Computed values

Crystal; Space group; Case; Method; Remark; Result
PbSeSnTe; P4/nmm; (100) surface plane, film thickness 4.4 Å; DFT-HSE06; -; E_vac − E_VBM 4.94 eV
Cu-Al compound CuAl7; C2/m; -; DFT (LDA); -; electronic density of states near the Fermi level (within about 0.4 eV) 0.367 states/eV per atom
nickel gallium arsenide (Ni2GaAs); Pmn21; -; MACE-MPA-0 (machine-learned potential); without LO-TO splitting; highest optical phonon frequency at Γ 234 cm^-1
molybdenum indium selenide (Mo3InSe3); P63/m; (0001) surface plane, film thickness 11.2 Å; DFT-PBEsol; -; electron work function 4.54 eV